- GaN(10-10), with one NH2 on each top Ga and one H on each top N, band of the antisymmetric N-H stretch of weakly hydrogen-bonded NH2 bonded to Ga (one mode per cell) at the reacting site after the step N-H* + HfCl4 → N-HfCl3* + HCl, 1.0 nm² cell: rev-vdW-DF2 (remark: the product may have lower forms) harmonic frequency 3424 cm⁻¹